Calculated properties

- interstitial-type H defect near the boundary of non-crystalline HfO$_{2}$ on non-crystalline SiO$_{2}$, amorphous SiO$_{2}$ layer, 3.4 Å away from interface 1, bonded to 1 oxygen when the charge is +1 and to 1 silicon when it is -1: HISS (remark: one site in one model; shallow levels aren't counted) equilibrium charge state for E$_{F}$ = E$_{VBM}$ of a-HfO$_{2}$ 1 e, stable charge q with the Fermi energy at the amorphous HfO$_{2}$ conduction-band edge -1 e
- V_O near the a-HfO$_{2}$/a-Al$_{2}$O$_{3}$ interface, 5.5 angstroms inside the HfO$_{2}$ (amorphous) from interface 1: r2SCAN meta-GGA (remark: one site in one model; shallow levels aren't counted; a lower structure may be missing) equilibrium charge state for E$_{F}$ = E$_{VBM}$ of a-HfO$_{2}$ 2 e, stable charge q with the Fermi energy at the amorphous HfO$_{2}$ conduction-band edge 0.00 e